Calculated properties

When trigonal RuPdPtO$_{6}$ [P312] is calculated with r2SCAN+rVV10, the density ρ is 8.089 g/cm³, the ⟨d$_{NN}$⟩ is 2.004 Å, the a-axis lattice constant is 5.346 Å, the c-axis lattice parameter is 4.135 Å, the avg. distance from Pd to its 6 NNs is 2.026 Å and the avg. distance from Pt to its 6 NNs is 2.018 Å.
We ran r²SCAN on orthorhombic MgCd$_{2}$Y$_{3}$PtCu$_{2}$ [Amm2] and found that its density ρ is 7.246 g/cm³, its ⟨d$_{NN}$⟩ is 2.813 Å, its a-axis lattice constant is 4.077 Å, its lattice parameter b is 12.86 Å, its c-axis lattice parameter is 7.323 Å and its avg. distance from Mg to its 12 NNs is 3.111 Å.
We ran HSE on monoclinic ordered Sc$_{2}$Te$_{2.5}$Se$_{0.5}$ [C2] and found that its density ρ is 5.080 g/cm³, its ⟨d$_{NN}$⟩ is 2.814 Å, its a-axis lattice constant is 12.44 Å, its lattice parameter b is 7.184 Å, its c-axis lattice parameter is 7.688 Å and its β (conventional cell) is 121.4 °.
We ran r²SCAN on monoclinic Sn$_{2}$PN$_{3}$ [P2$_{1}$] and found that its density ρ is 6.379 g/cm³, its ⟨d$_{NN}$⟩ is 1.787 Å, its a-axis lattice constant is 5.372 Å, its lattice parameter b is 5.423 Å, its c-axis lattice parameter is 5.548 Å and its β (conventional cell) is 91.24 °.